DFT results

crystal & space group & experimental value & method & result \\
\hline
I6NbV & P-31m & - & r²SCAN+D3(BJ) & enthalpy of formation -0.9 eV atom⁻¹ \\
Co2Hf3Si5V2 & Pmm2 & - & r2SCAN & average DOS within approximately ±0.4 eV of the Fermi level 0.413 states/eV per atom; spin polarization P close to the Fermi level -10.08 %; maximum local spin moment 1.835 μB \\
Br2ClMn & Ama2 & - & HSE12 & magnetic moment 1.0 μB/atom \\
chalcopyrite CdGeAs2 & I-42d & a = 5.943, c = 11.217 Å (chalcopyrite, 298 K), density 5.6 g/cm³ (crystalline state) & r2SCAN & unit cell dimension a 5.981 Å; c lattice constant 11.30 Å; ρ_calc 5.504 g/cm^3; mean distance to the closest neighbouring atom 2.496 Å \\